- ordered Si$_{0.75}$Ge$_{0.25}$O$_{2}$ [I-42m, tetragonal]: r²SCAN+D3(BJ) formation energy -2.54 eV/atom
- Cu1 Pd2 Zr3 [Cmmm, orthorhombic]: SevenNet-l3i5 (machine-learned potential) (remark: doubtful: it relaxed to a cell whose proportions differ from the given one's by over 8%) formation energy -0.43 eV/atom